| Formula | Space group | System | Functional | Remark | Result |
|---|---|---|---|---|---|
| beta-Si3N4 | P63/m | Re on Si's site, charge +2, spin 1/2, about Cs symmetry, nucleus: N with 2 Si at 1.78 to 1.80 Å and 1 Re at 1.84 Å, 1.84 Å from the atom with the most spin, mean of 2 alike | DFT-HSE06 | - | isotropic ¹⁴N hfcc -4.12 MHz; nitrogen-14 anisotropic hyperfine parameter (A∥ − a)/2 1.98 MHz; CQ(¹⁴N) 0.71 MHz; quadrupolar asymmetry parameter ηQ 0.65; net unpaired spin inside the atomic Voronoi polyhedron 0.018 electrons; site-projected net spin of s character (PAW sphere) -0.002 electrons |
| orthorhombic disilicon dinitride oxide (Si2N2O) | Cmc21, no. 36 | (F_O + N_O) complex, charge +1, spin 1/2, about Cs symmetry, nucleus: N with 3 Si at 1.72 to 1.73 Å, 2.76 Å from the atom with the most spin, mean of 2 alike | PBEsol on HSE06 geometries | - | isotropic ¹⁴N hfcc 1.37 MHz; nitrogen-14 anisotropic hyperfine parameter (A∥ − a)/2 3.01 MHz; CQ(¹⁴N) -1.73 MHz; net unpaired spin inside the atomic Voronoi polyhedron 0.055 electrons |
| wurtzite aluminium nitride | - | (B_Al + V_N) complex, charge +2, spin 1/2, about Cs symmetry, nucleus: N with 4 Al at 1.84 to 1.91 Å, 1.84 Å from the atom with the most spin, mean of 2 alike | DD-PBE0 on HSE06 geometries | - | isotropic ¹⁴N hfcc 6.54 MHz; nitrogen-14 anisotropic hyperfine parameter (A∥ − a)/2 1.62 MHz; CQ(¹⁴N) 0.35 MHz; net unpaired spin inside the atomic Voronoi polyhedron 0.032 electrons |
| cubic boron nitride (BN) | F-43m, no. 216 | Si_B center, charge 0, spin 1/2, about C3v symmetry, nucleus: N with 4 B at 1.55 to 1.57 Å, 3.94 Å from the atom with the most spin, mean of 3 alike | PBEsol on HSE06 geometries | this charge is never the stable one; the cell is far too small for this state | isotropic ¹⁴N hfcc 16.2 MHz; nitrogen-14 anisotropic hyperfine parameter (A∥ − a)/2 0.01 MHz; CQ(¹⁴N) -0.15 MHz; net unpaired spin inside the atomic Voronoi polyhedron 0.005 electrons |
| wurtzite gallium mononitride | P63mc, no. 186 | (Ge_Ga + Mn_Ga) complex, charge 0, spin 5/2, about C1 symmetry, nucleus: N with 1 Ge at 1.83 Å, 2 Ga at 1.94 to 1.95 Å and 1 Mn at 2.11 Å, 2.11 Å from the atom with the most spin | DD-PBE0 on HSE06 geometries | - | isotropic ¹⁴N hfcc 1.46 MHz; nitrogen-14 anisotropic hyperfine parameter (A∥ − a)/2 0.38 MHz; CQ(¹⁴N) -1.92 MHz; net unpaired spin inside the atomic Voronoi polyhedron 0.063 electrons |
| C | Fd-3m | N on C's site next to a vacancy of C, charge 0, spin 1/2, about Cs symmetry, nucleus: N with 3 C at 1.47 to 1.48 Å, part of the defect, 2.74 Å from the atom with the most spin | DD-PBE0 on HSE06 geometries | may be spin-contaminated | isotropic ¹⁴N hfcc 6.50 MHz; nitrogen-14 anisotropic hyperfine parameter (A∥ − a)/2 1.57 MHz; CQ(¹⁴N) -6.62 MHz; net unpaired spin inside the atomic Voronoi polyhedron 0.023 electrons |
| bixbyite diindium trioxide | - | (Mg_In + N_O) complex, charge +1, spin 1/2, on the In site with 6 O at a mean 2.19 Å, about C1 symmetry, nucleus: N with 1 O at 1.37 Å, 2 In at 2.27 to 2.29 Å and 1 Mg at 2.34 Å, part of the defect and with the most spin | DFT-HSE06 | - | isotropic ¹⁴N hfcc 29.3 MHz; nitrogen-14 anisotropic hyperfine parameter (A∥ − a)/2 34.8 MHz; CQ(¹⁴N) -5.72 MHz; quadrupolar asymmetry parameter ηQ 0.60; net unpaired spin inside the atomic Voronoi polyhedron 0.680 electrons; site-projected net spin of s character (PAW sphere) 0.019 electrons |
| θ-Al2O3 | C2/m | N on O's site next to a vacancy of Al, charge -1, spin 1/2, on the Al site with 4 O at a mean 1.77 Å and the O site with 3 Al at a mean 1.79 Å, about C1 symmetry, nucleus: N with 1 O at 1.35 Å and 2 Al at 1.89 to 2.02 Å, part of the defect and with the most spin | r²SCAN on HSE06 geometries | this charge is never the stable one; in a test radical the isotropic part was over 25% off the all-electron value | isotropic ¹⁴N hfcc 38.5 MHz; nitrogen-14 anisotropic hyperfine parameter (A∥ − a)/2 31.5 MHz |